{"compound": "interstitial F in a-HfO2/a-SiO2 with 1.7 per nm² of excess O, between TiN(001) electrodes", "system": "11.1 Å from the electrode's outer plane at interface 1 (with the amorphous HfO2) and 1.1 Å from the boundary between the oxides, in the amorphous HfO2, 8.6×10¹³ per cm²", "method": "r2SCAN meta-GGA", "remark": "one site in one model", "Bader electron transfer from the defect to the electrode": -0.51, "Q_Bader(F) [e]": -0.77, "shortest bond length of the F atom, to Hf [angstrom]": 2.140}